DFT results

* amorphous SiO2 with 4.1 OH per 100 Å² of surface, Si3H8 adsorbed, 1.45 nm² cell, gas at 10 Pa: transition-state theory on r²SCAN+rVV10 (remark: not checked against measurements; one patch of a glass that a learned potential made; the slab has a lower form) log10 of the equilibrium site occupancy (fraction of sites) by the intact molecule at 250 °C, neglecting reactions -7.6